PBEsol + Boltzmann transport with a constant mean free path run on C40 tantalum disilicide, after r2SCAN structural relaxation (remark: the same calculation in r2SCAN missed its lab check; the mean Hall coefficient's sign depends on the scattering that is assumed) finished: ordinary low-field Hall coefficient RH for B ∥ a at 295 K (negative for electrons) = 1.23 ×10⁻¹⁰ m³/C, RH (ordinary, B → 0, B ∥ c, T = 295 K, negative if electron-like) = 4.72 ×10⁻¹⁰ m³/C, ordinary RH at 295 K (low-field limit, directional average, negative if electron-like) = 2.40 ×10⁻¹⁰ m³/C
r2SCAN + Boltzmann transport with a constant relaxation time run on A15 Zr3Au (Pm-3n), r2SCAN structure (remark: this method missed its lab check on Hall coefficients for a constant mean free path; the mean Hall coefficient's sign depends on the scattering that is assumed) finished: normal Hall coefficient at 295 K (low field, negative for n-type conduction) = -1.20 ×10⁻¹⁰ m³/C
r2SCAN + SOC + Boltzmann transport with a constant mean free path run on Ni2NbAl (Fm-3m), r2SCAN structure (remark: the same calculation in r2SCAN missed its lab check; the lattice has imaginary phonons at 295 K in one or more functionals) finished: normal Hall coefficient at 295 K (low field, negative for n-type conduction) = 3.01 ×10⁻¹⁰ m³/C
r2SCAN + SOC + Boltzmann transport with a constant mean free path run on C14 Laves phase CsNa2, after r2SCAN structural relaxation (remark: the same calculation in r2SCAN missed its lab check) finished: ordinary low-field Hall coefficient RH for B ∥ a at 295 K (negative for electrons) = -8.47 ×10⁻¹⁰ m³/C, RH (ordinary, B → 0, B ∥ c, T = 295 K, negative if electron-like) = 0.374 ×10⁻¹⁰ m³/C, ordinary RH at 295 K (low-field limit, directional average, negative if electron-like) = -5.52 ×10⁻¹⁰ m³/C